With LDA, we obtain for N-site S in HfZrCN (P3m1) (on 1 of 9 sublattice sites) a substitutional energy of 1.81 eV.

With PBE, we obtain for Pt-site Ir in half-Heusler TiPtGe (F$\bar{4}$3m) (on 1 of 8 sublattice sites) a substitutional energy of 0.60 eV.

With r2SCAN, we obtain for Y substituting for Th (14-fold site) in Th3Al2 (P4/mbm) (1 in 18) (remark: doubtful: the cells may differ in a second way, such as a distortion that only some of them made, so their differences needn't come from the stated change) a substitutional energy of -0.30 eV.

With WC, we obtain for B-site Al in wurtzite boron nitride (on 1 of 24 sublattice sites) (remark: doubtful: it includes the strain energy of another functional's geometry) a substitutional energy of 2.24 eV.

With PBE, we obtain for Sn substituting for In (site 1 of 2) in In2GaAs3 (P3m1) (1 in 8) (remark: doubtful) a substitutional energy of 0.58 eV.

With vdW-DF-C09, we obtain for Zn-site Cu in Mg$_3$Zn$_2$CdO$_6$ (P31m) (on 1 of 6 sublattice sites) (remark: doubtful: it includes the strain energy of another functional's geometry) a substitutional energy of 2.90 eV.

With PBE, we obtain for O-site Cl (site 4 of 6) in CdZn$_5$O$_6$ (P3m1) (on 1 of 18 sublattice sites) (remark: doubtful) a substitutional energy of 1.68 eV.

Calculations on Te-site I in manganese monotelluride (MnTe) (Cmcm) (on 1 of 16 sublattice sites) with PET-OMat-S (machine-learned potential) (remark: doubtful) yield a substitutional energy of 0.50 eV.

With PBEsol, we obtain for Sc substituting for Zr in HfZrO4 (P21) (1 in 4) (remark: doubtful: it includes the strain energy of another functional's geometry) a substitutional energy of 2.52 eV.

Calculations on As substituting for Pb (8-fold site) in Ni3Pb2S2 (R-3m) (1 in 8) with r2SCAN yield a substitutional energy of 0.79 eV.

Calculations on S-site As (site 3 of 3) in W$_2$S$_3$Te (P3m1) (on 1 of 12 sublattice sites) with LDA (remark: doubtful: it includes the strain energy of another functional's geometry) yield a substitutional energy of 1.83 eV.

With SevenNet-l3i5 (machine-learned potential), we obtain for Li substituting for Ga in FeGa (Pm-3m) (1 in 16) a substitutional energy of 0.96 eV.

With LDA, we obtain for Ti-site Sc in TiAsCl (P3m1) (doped at 1 in 9, biaxially strained by -1% in the (0001) plane) (remark: doubtful: it includes the strain energy of another functional's geometry) a substitutional energy of -0.56 eV.

With PBEsol, we obtain for In-site Hg in Sc$_2$InN$_3$ (P$\bar{3}$m1) (+3% (0001) biaxial strain ({111} of the parent cubic lattice), 1 out of 4 replaced) (remark: doubtful: it includes the strain energy of another functional's geometry) a substitutional energy of 3.09 eV.

Calculations on Rh-site Co in YRh$_2$Si$_2$ (I4/mmm) (on 1 of 10 sublattice sites) with PBEsol yield a substitutional energy of 0.81 eV.

Calculations on Ta-site Nb in HfTa$_2$C$_3$ (C2/m) (on 1 of 10 sublattice sites) with PET-MAD-S 1.6 (machine-learned potential) yield a substitutional energy of 0.00 eV.

Calculations on Bi-site Sn in BiTaS$_4$ (P$\bar{6}$m2) (on 1 of 4 sublattice sites) with optB88-vdW (remark: doubtful: it includes the strain energy of another functional's geometry) yield a substitutional energy of -0.70 eV.

With PBEsol+D3, we obtain for Ga-site Sn in beta-HGaO$_2$ (on 1 of 8 sublattice sites) (remark: doubtful: it includes the strain energy of another functional's geometry) a substitutional energy of 2.47 eV.

With PET-OMAD-S (machine-learned potential), we obtain for C-site N (site 4 of 4) in GeSi$_3$C$_4$ (P3m1) (on 1 of 16 sublattice sites) a substitutional energy of -1.23 eV.

With SevenNet-l3i5 (machine-learned potential), we obtain for S-site P in dihafnium sulfide (Hf$_2$S) (P6$_3$/mmc) (on 1 of 8 sublattice sites) a substitutional energy of 0.87 eV.

With PBE, we obtain for Ru-site Cu in RuCoAl$_2$ (Fm$\bar{3}$m) (on 1 of 8 sublattice sites) (remark: doubtful) a substitutional energy of 0.58 eV.

Calculations on In substituting for Co in Ba2CoWO6 (Fm-3m) (1 in 4) with PBE (remark: doubtful: it includes the strain energy of another functional's geometry) yield a substitutional energy of -1.08 eV.

With PBE, we obtain for F-site S in rock-salt sodium fluoride (Fm$\bar{3}$m) (on 1 of 16 sublattice sites) (remark: doubtful: it includes the strain energy of another functional's geometry) a substitutional energy of 6.29 eV.

Calculations on Bi substituting for Te in WHfS2Te2 (P-6m2) (1 in 8) with PET-MAD-S 1.6 (machine-learned potential) (remark: doubtful: it includes the strain energy of another functional's geometry) yield a substitutional energy of 0.36 eV.